According to r2SCAN, Sc₂TiNbN₄ in P2/m has a DOS at E_F of 0.36 per eV per atom.
At the r2SCAN level, Sr2Pd3Au in R-3m shows a DOS at E_F of 0.40 per eV per atom.
At the r2SCAN level, TaRuRhPd in Pmmm shows a DOS at E_F of 0.64 per eV per atom.
According to r2SCAN, Rh₅Pt₃ in Cmmm has a DOS at E_F of 1.50 per eV per atom.
At the r2SCAN level, TiMo₃Ga₂C₂ in P3m1 shows a DOS at E_F of 0.42 per eV per atom.
According to r2SCAN, rock-salt TbP has a DOS at E_F of 0.082 per eV per atom.
According to r2SCAN, Ba₂Mg₄GeSi₃ in P-4m2 has a DOS at E_F of 0.24 per eV per atom.
At the r2SCAN level, CrMn₆GaN₂ in P4/mmm shows a DOS at E_F of 0.32 per eV per atom.
According to r2SCAN, Sr₂Pt₂Ga in Immm has a DOS at E_F of 0.39 per eV per atom.
According to r2SCAN, Sr₂PdAu₃ in Pmm2 has a DOS at E_F of 0.35 per eV per atom.
According to r2SCAN+rVV10, CoTh2Br2 in C2/m has a DOS at E_F of 0.48 per eV per atom.
At the r2SCAN level, CuZn₂Ga in P4/mmm shows a DOS at E_F of 0.27 per eV per atom.
At the r2SCAN level, CaNi₂Zn₂ in I4/mmm shows a DOS at E_F of 0.39 per eV per atom.
According to r2SCAN, Ba₂Mg₃Zn₆ in Cmmm has a DOS at E_F of 0.58 per eV per atom.
According to r2SCAN, Pr₂B₅ in C2/c has a DOS at E_F of 0.26 per eV per atom.
At the r2SCAN level, YRuSb in Pnma shows a DOS at E_F of 0.37 per eV per atom.
At the r2SCAN level, MgCu₂Ga₃ in Immm shows a DOS at E_F of 0.28 per eV per atom.
According to r2SCAN, Y₂Ni₄ZnP₃ in P-4m2 has a DOS at E_F of 0.43 per eV per atom.
At the r2SCAN level, Ti₃Cu₄In₂ in P-3m1 shows a DOS at E_F of 0.37 per eV per atom.
According to r2SCAN, VPt₆Ag in P4/mmm has a DOS at E_F of 1.05 per eV per atom.
According to r2SCAN, Ti₄RhCu in Cmmm has a DOS at E_F of 0.46 per eV per atom.
According to r2SCAN, V₂Pt₉Ga in P4/mmm has a DOS at E_F of 0.60 per eV per atom.
At the r2SCAN level, La₂Pd₃Zn₅ in Ibam shows a DOS at E_F of 0.48 per eV per atom.
According to r2SCAN+rVV10, KPuTeCl₂ in Cmcm has a DOS at E_F of 0.074 per eV per atom.
At the r2SCAN level, SrZnP in Pnma shows a DOS at E_F of 0.38 per eV per atom.
According to r2SCAN, CaMg4Sn5 in P4/mmm has a DOS at E_F of 0.45 per eV per atom.
According to r2SCAN, Ba₂Pd₄Ga₃Si in P-4m2 has a DOS at E_F of 0.53 per eV per atom.
At the r2SCAN level, MgCuZn₄ in Pmma shows a DOS at E_F of 0.25 per eV per atom.
At the r2SCAN level, BaCuAs2 in Fmm2 shows a DOS at E_F of 0.68 per eV per atom.
According to r2SCAN, Ba3Pt2Ag4 in C2/m has a DOS at E_F of 0.32 per eV per atom.
According to r2SCAN, Fe4CuZn5 in P4/mmm has a DOS at E_F of 0.40 per eV per atom.
At the r2SCAN level, SrCu₂Si in Cmcm shows a DOS at E_F of 0.46 per eV per atom.